Computed values

When a surface Hf atom (bonded to 6 O, and to F of the adsorbate; 0.9 Å below the adsorbate-free surface's top heavy atom) beside intact adsorbed ClF3 on bare monoclinic HfO2(-111) (coverage 0.76 per nm²) is calculated with HSE06 ΔSCF on r²SCAN+rVV10 geometries (remark: its lab check passed, but had no case like this; its calibration, in a metal, may not carry over; at best metastable, as a reacted form is lower; less sure for a transition metal in a compound), the BE(Hf 4f7/2) relative to E$_{vac}$ of the surface prior to adsorption (single-line experimental calibration) is 21.52 eV.